First-principles data

1. TiN(111) covered by a complete O layer continuing the N sublattice, with H on one third of the O atoms, reaction O-H* + Hf(NMe2)4 → O-Hf(NMe2)3* + HNMe2 (Hf(NMe2)4 = tetrakis(dimethylamido)hafnium) at a full inhibitor layer of 3-hexyne (bound by hexyne + H* → C6H11*; 3.1 per nm²), less one molecule per cell,, 1.62 nm² cell, gas at 10 Pa: transition-state theory on rev-vdW-DF2//r2SCAN+rVV10 (remark: not checked against measurements; from a constrained structure, not a true saddle; other bonds change too; with estimated vibrations) log10 of the reverse rate constant in s⁻¹ (250 °C) 10.3
2. amorphous HfO₂ with 6.7 OH/nm², reaction Hf(NMe2)4 → HfC8H24N4(H)* (in which the surface's O-H bond parts, with what it took from the surface in brackets; Hf(NMe2)4 = tetrakis(dimethylamido)hafnium) at a full inhibitor layer of 1-hexyne (bound by BuCCH + OH* → C6H9* + H2O; 5.0 per nm²), 1.19 nm² cell, gas at 10 Pa: transition-state theory on HSE06-D3(BJ)//r2SCAN+rVV10 (remark: not checked against measurements; a higher saddle may lie on the way; a product has no bond to the surface, and might desorb; an unconfirmed saddle; one patch of a glass that a learned potential made; the inhibitors move aside, over an unknown barrier; the product can fall back, so it assumes a further step that takes 1 s; with estimated vibrations) log10 of the net rate per site in s⁻¹, ignoring competing reactions (150 °C) -48.7, log10 of the net rate per site in s⁻¹, ignoring competing reactions (250 °C) -43.4, log10 of the net rate per site in s⁻¹, ignoring competing reactions (350 °C) -39.8
3. amorphous SiO₂ with 4.1 OH/nm², reaction Co(CO)3(NO) → Co(CO)2(NO)* + CO at a full inhibitor layer of (dimethylamino)trimethylsilane (bound by SiMe3(NMe2) + H* → SiC3H9* + C2H7N; 2.8 per nm²), less one molecule per cell,, 1.45 nm² cell, gas at 10 Pa: transition-state theory on rev-vdW-DF2//r2SCAN+rVV10 (remark: not checked against measurements; from a constrained structure, not a true saddle; one patch of a glass that a learned potential made; the slab has a lower form; with estimated vibrations) log10 of the net rate per site in s⁻¹, ignoring competing reactions (150 °C) -13.1, log10 of the net rate per site in s⁻¹, ignoring competing reactions (250 °C) -10.5, log10 of the net rate per site in s⁻¹, ignoring competing reactions (350 °C) -8.7